Simulation summary

quartz (SiO2) (P3221, No. 154), F-on-O substitution next to a vacant Si site (F_O–Va_Si), charge +1, C1 symmetry, atom: the defect's F, with 1 Si as neighbours | DFT (r2SCAN) (remark: further local modes may be missing) | single-atom (Einstein) wavenumber (stiffest axis, with all other atoms held) 732 cm-1 | single-atom (Einstein) wavenumber (middle axis, with all other atoms held) 243 cm-1 | single-atom (Einstein) wavenumber (softest axis, with all other atoms held) 219 cm-1
W (Im-3m, No. 229), coherent twin interface on the (112) plane, 3% tensile strain normal to the plane, including the work done against the constant normal stress | PBEsol on r²SCAN geometries (remark: not checked against measurements) | fault energy 599 mJ/m²
MoP (P-6m2), WC-type structure | DFT (r2SCAN) | Bader charge of Mo (on the site beside 6 P) 0.77 e | Bader charge of P (on the site beside 6 Mo) -0.77 e
C (Fd-3m, No. 227), N at a substitutional site (N_C), lowest-energy configuration for each charge state | hybrid DFT (HSE06) | relaxation volume (charge -1, Fermi level at the valence band top) 2.4 Å³ | relaxation volume (charge -1, Fermi level at the conduction band bottom) 1.5 Å³ | slope of the formation energy with tensile biaxial strain in the (001) plane (charge -1, Fermi level at the valence band top) -122 meV/% | slope of the formation energy with tensile strain under uniaxial stress along [110] (charge -1, Fermi level at the valence band top, minimum over orientations) -176 meV/% | slope of the formation energy with tensile strain under uniaxial stress along [110] (charge -1, Fermi level at the valence band top, maximum over orientations) 55 meV/%